Simulation summary

Within r²SCAN+rVV10, the reaction O-H* + SiH3(NiPr2) → O-SiH3* + HNiPr2 (first ligand exchange) on SiO2(10-10) α-quartz surface bearing 7.6 vicinal silanols/nm² (lateral cell area of 1.31 nm²) (remark: this method missed its lab check on barriers) is found to have a ΔE‡ (from an intermediate) of 0.11 eV, a TS energy vs. separated reactants of -0.67 eV, a backward barrier from the adsorbed products of 0.33 eV and an overall energy barrier including desorption (largest rise from any state to a later one) of 0.35 eV.
The reaction B(C2H5)3(g) → B(C2H5)2* + C2H5* (dissociative adsorption; B(C2H5)2 goes to the N atom and C2H5 to the Al atom) at two top atoms that face each other across a trough (bare Al and bare N) on clean (10-10) AlN (lateral cell size 1.23 nm²) was studied in RPBE//r²SCAN+rVV10 (remark: r2SCAN+rVV10 missed its lab check on barriers), where its barrier height ΔE‡ referenced to the adsorbed reactant state equals 0.27 eV, its energy of the transition state with respect to the infinitely separated reactants equals 0.41 eV, its reverse barrier equals 0.36 eV and its overall barrier Eb (biggest climb from any state to a downstream state in the energy diagram) equals 0.41 eV.
The reaction SiH2CH3* → SiH(CH3)* + H* (decomposition of an adsorbed fragment; the group's H moves to a surface Ge atom that is two bonds from its site, and its Si atom bonds to a surface Ge atom that is two bonds from its site) at the two atoms of one dimer (Ge-SiH2CH3 and Ge-H) on Ge(001)-(2×1), bare except at the reaction site (lateral cell area of 2.56 nm²) was studied in RPBE//r²SCAN+rVV10 (remark: r2SCAN+rVV10 missed its lab check on barriers; may be too high, as neighbouring dimers tilt alike at a saddle), where its kinetic barrier, largest minimum-to-TS energy rise equals 1.11 eV and its back-reaction barrier (largest minimum-to-saddle climb) equals 0.83 eV.
Within rev-vdW-DF2//r²SCAN+rVV10, the reaction O-AlMe2* + O3 → O-AlMe(CH2-OOOH)* (oxidant's insertion; following O-H* + AlMe3 → O-AlMe2* + CH4; the grafted Al is bonded to one O and one OH of the surface) on hydroxylated (0001) surface of α-Al2O3 with a bridging OH density of 15.3 nm⁻² (lateral cell area of 1.37 nm²) (remark: not checked against measurements; a higher saddle may lie on the way; an electron probably moves on adsorption; its electronic state is in doubt; one determinant describes ozone poorly; the surface has already gained unpaired spins) is found to have a kinetic barrier, largest minimum-to-TS energy rise of 1.05 eV.
Within RPBE//r²SCAN+rVV10, the reaction O-H* + WCl5 → O-WCl4* + HCl (first ligand exchange) on hydroxylated monoclinic HfO2(-111), with 2.3 terminal OH and 2.3 bridging OH per nm² (1.31 nm² cell) (remark: r2SCAN+rVV10 missed its lab check on barriers; a higher saddle may lie on the way; other bonds change too) is found to have a forward reaction barrier from the adsorbed state of 1.61 eV.
Within RPBE//r²SCAN+rVV10, the reaction I* + H* → HI(g) (recombinative desorption) at facing atoms of two dimer rows (Si-I and Ge-H) on otherwise clean Si(001)-2×1 (2.36 nm² cell) (remark: r2SCAN+rVV10 missed its lab check on barriers; a state with two lone dangling bonds may have a lower, spin-polarized form; no saddle was found) is found to have an energy barrier of 1.47 eV.
The etch step *AsH2 + *AsH → *As + AsH3(g) (AsH3 forming from AsH2 and a neighbouring AsH; once the site has reacted with 3 HBr) on bare (110) facet of InAs (A = 1.57 nm² per surface cell) was studied in r²SCAN+rVV10 (remark: not checked against measurements; a higher saddle may lie on the way; the initial surface may have a lower form), where its reaction barrier equals 1.36 eV and its backward barrier from the adsorbed product state equals 0.55 eV.
The reaction Si-H* + Ga(NMe2)3 → Si-Ga(NMe2)2* + HNMe2 (ligand exchange on a hydrogen-ended surface) on H-terminated Si(100)-(2×1) with one H per dimer atom (lateral cell size 1.18 nm²) was studied in rev-vdW-DF2//r²SCAN+rVV10 (remark: not checked against measurements), where its barrier height ΔE‡ referenced to the adsorbed reactant state equals 0.60 eV, its energy of the transition state with respect to the infinitely separated reactants equals -0.08 eV, its backward activation energy from the adsorbed product complex equals 1.54 eV and its overall energy barrier including desorption (largest rise from any state to a subsequent one) equals 0.87 eV.
The reaction N-SiH2(NEt2)* + NH2 → N-SiH2(NH2)* + NEt2 (ligand's substitution by a radical; following N-H* + SiH2(NEt2)2 → N-SiH2(NEt2)* + HNEt2; the grafted Si is bonded to one NH of the surface) on β-Si3N4(0001) with 6.0 NH2 and 6.0 NH per nm² (1.50 nm² cell) was studied in HSE06-D3(BJ)//r²SCAN+rVV10 (remark: not checked against measurements), where its activation energy from the start of the reaction path equals 0.26 eV, its TS energy vs. separated reactants equals -0.03 eV, its backward barrier from the adsorbed products equals 0.77 eV and its overall energy barrier including desorption (largest rise from any state to a later one) equals 0.29 eV.
The reaction O-H* + O-GaCl2* → (O)2GaCl* + HCl (later ligand exchange; following O-H* + GaCl3 → O-GaCl2* + HCl; the grafted Ga is bonded to one O and two OH of the surface) on β-Ga2O3(010), hydroxylated, terminal OH 5.8 nm⁻², bridging OH 5.8 nm⁻² (lateral cell area of 1.37 nm²) was studied in HSE06-D3(BJ)//r²SCAN+rVV10 (remark: r2SCAN+rVV10 missed its lab check on barriers; a lower path may exist; the saddle may be that of another motion), where its energy barrier equals 1.46 eV, its backward barrier from the adsorbed products equals 0.09 eV and its overall energy barrier including desorption (largest rise from any state to a later one) equals 1.77 eV.